Calculated properties

Calculations on aqueous [Zn(H3SiO4)(OH)(H2O)4] (octahedral, singlet, ligand bound by 1 O, protonated at O ×3; ligand, in any protonation state: silicate) with B3LYP-D4/C-PCM with 12 explicit outer waters yield a mean length of the bonds between Zn and ligand O of 2.083 Å, a mean Zn–O(hydroxo) distance of 2.058 Å, a mean Zn–O(aqua) distance of 2.201 Å, a H-bond count with outer waters (solute as donor) of 9 and a number of H-bonds accepted from outer-shell waters of 7. Calculations on Zn(H3SiO4)(H2O)5⁺ (aq) (octahedral, singlet, ligand bound by 1 O, protonated at O ×3; ligand, in any protonation state: silicate) with B3LYP-D4/C-PCM with 12 explicit outer waters yield a mean length of the bonds between Zn and ligand O of 2.019 Å, a mean Zn–O(aqua) distance of 2.175 Å, a H-bond count with outer waters (solute as donor) of 9 and a number of H-bonds accepted from outer-shell waters of 7.